Cr$_{8}$N(100) slab [P4$_{2}$/mnm], 8.2 Å slab by HSE06 (remark: doubtful: it includes the strain energy of another functional's geometry) → E$_{surf}$ 3.45 J m-2
Sr$_{4}$Hf$_{3}$ZrO$_{12}$ [P-1], phosphorus on the oxygen site (P$_{O}$) (site 6 of 6), 1/24 substitution by PBEsol → net spin magnetization integrated over the cell 1 Bohr magnetons, maximum atom-resolved spin moment 0.437 Bohr magnetons
NbTiS$_{2}$Se$_{2}$ [C2/m] by rVV10 → V/N 21.0 Å^3/atom
Ti$_{2}$CoGa [P4/mmm], palladium on the cobalt site (Pd$_{Co}$), 1/8 substitution by PBEsol → lattice parameter along the a axis 2.771 angstrom, cell parameter along the c axis 7.317 angstrom, ⟨d$_{NN}$⟩ (dopant site, 12-fold coordination) 2.680 angstrom, ΔV$_{atom}$/V$_{atom}$ 1.202 %
red lead (Pb$_{3}$O$_{4}$) [Pbam], copper on the lead site (Cu$_{Pb}$) (site 2 of 2), 1/12 substitution by optB88-vdW+U → net spin magnetization integrated over the cell 0.999 Bohr magnetons, maximum atom-resolved spin moment 0.684 Bohr magnetons
Au$_{3}$In$_{3}$Sb [R-3] by r²SCAN → V/N 24.6 Å^3/atom
SbNO [Cc] by mBJ → harmonic mean of the directional hole effective masses 3.594 m_0
Cs$_{2}$AuP [Cmcm] by r²SCAN+D3(BJ) (remark: doubtful: it includes the strain energy of another functional's geometry) → E$_{form}$ -0.57 eV per atom